Relaxed structures from a DFT study of the aqueous oxidation of the Si-Si bond of SiH2-SiH2 in the ring SiH2(SiH2)5 (a cluster model of amorphous silicon) by H2O2; 3 further explicit waters, multistep oxidation

They can include metastable forms and fragments. Learned potentials proposed many of the starting structures.

The reactants' complex (20 H, 5 O and 6 Si atoms, singlet), relaxed in B3LYP-D4 in a continuum of water:
31
pbc="F F F"
Si -2.002 0.193 -2.191
Si -2.959 -0.22 -0.086
Si -1.316 -0.863 1.461
Si -0.277 -2.828 0.707
Si 0.809 -2.399 -1.33
Si -0.754 -1.66 -2.922
O 1.355 1.594 -1.195
O 2.651 1.958 -0.673
O -0.156 3.12 0.429
O 2.716 0.436 1.611
O 1.116 2.429 2.755
H -1.13 1.393 -2.106
H -3.075 0.483 -3.184
H -3.69 0.988 0.391
H -3.946 -1.328 -0.216
H -1.921 -1.068 2.807
H -0.294 0.209 1.574
H -1.312 -3.878 0.496
H 0.692 -3.337 1.719
H 1.857 -1.367 -1.115
H 1.478 -3.632 -1.831
H -0.075 -1.343 -4.21
H -1.703 -2.781 -3.177
H 0.737 2.16 -0.651
H 2.737 1.369 0.12
H -1.071 2.804 0.488
H 0.249 2.903 1.307
H 3.589 0.238 1.987
H 2.274 -0.424 1.526
H 1.702 3.134 3.07
H 1.719 1.719 2.437

The products' complex (20 H, 5 O and 6 Si atoms, singlet), relaxed in B3LYP-D4 in a continuum of water:
31
pbc="F F F"
Si -1.326 2.306 -1.482
Si -0.814 0.058 -1.937
Si 1.478 -0.228 -2.364
Si 2.764 0.188 -0.435
Si 1.434 2.512 1.191
Si -0.845 2.843 0.752
O -2.246 -1.024 2.035
O 1.837 0.971 0.707
O 0.471 -3.109 0.192
O -2.267 -3.255 0.406
O 0.515 -1.161 2.115
H -2.77 2.555 -1.751
H -0.536 3.191 -2.383
H -1.23 -0.781 -0.786
H -1.584 -0.39 -3.132
H 1.874 0.72 -3.443
H 1.751 -1.609 -2.849
H 3.947 1.036 -0.74
H 3.223 -1.079 0.184
H 1.756 2.632 2.635
H 2.269 3.483 0.433
H -1.654 1.966 1.643
H -1.202 4.26 1.045
H -2.524 -0.244 1.53
H 0.952 -3.885 0.516
H -2.651 -3.095 -0.469
H -0.461 -1.01 2.117
H -2.353 -1.785 1.413
H -1.289 -3.278 0.256
H 0.902 -0.367 1.703
H 0.579 -2.422 0.899

An intermediate (20 H, 5 O and 6 Si atoms, singlet), relaxed in B3LYP-D4 in a continuum of water:
31
pbc="F F F"
Si 1.72 -0.564 -3.735
Si -0.296 -1.76 -3.614
Si -1.031 -1.819 -1.385
Si -1.149 0.366 -0.522
Si 1.043 1.189 -0.202
Si 1.476 1.489 -2.609
O 1.889 1.136 2.533
O 0.713 0.847 1.723
O -0.093 -1.454 2.771
O -2.006 -0.302 3.889
O -1.222 1.947 3.159
H 2.142 -0.461 -5.165
H 2.759 -1.391 -3.051
H -1.339 -1.054 -4.413
H -0.176 -3.139 -4.168
H -2.357 -2.497 -1.295
H -0.078 -2.618 -0.561
H -1.833 1.212 -1.541
H -2.028 0.352 0.682
H 2.212 0.265 -0.064
H 1.288 2.622 0.133
H 2.757 2.234 -2.863
H 0.452 2.248 -3.401
H 2.517 0.445 2.252
H 0.259 -0.648 2.287
H -0.346 -2.094 2.087
H -1.748 0.699 3.629
H -1.236 -0.883 3.45
H -1.946 -0.394 4.856
H -0.484 1.63 2.554
H -1.861 2.398 2.584

An intermediate (20 H, 5 O and 6 Si atoms, singlet), relaxed in B3LYP-D4 in a continuum of water:
31
pbc="F F F"
Si 1.296 -2.82 -2.03
Si -0.271 -2.127 -3.63
Si -0.575 0.2 -3.342
Si -0.025 1.116 -1.113
Si -1.155 -0.625 0.011
Si 0.29 -2.482 0.071
O 1.216 3.007 0.634
O 0.372 1.82 0.682
O -1.41 2.453 2.545
O 1.582 0.461 2.626
O -0.286 0.963 4.199
H 1.734 -4.238 -2.173
H 2.516 -1.968 -2.121
H -1.532 -2.87 -3.332
H 0.146 -2.539 -5.004
H 0.286 0.817 -4.41
H -1.977 0.47 -3.811
H 1.443 0.979 -1.344
H -0.629 2.445 -1.434
H -1.632 -0.361 1.4
H -2.35 -1.015 -0.79
H 1.33 -2.254 1.118
H -0.454 -3.715 0.461
H 0.59 3.705 0.366
H 0.034 1.471 4.965
H -0.817 2.232 1.764
H -0.837 1.617 3.568
H 1.19 0.908 1.818
H 1.669 -0.478 2.398
H -2.295 2.14 2.301
H 0.55 0.688 3.606
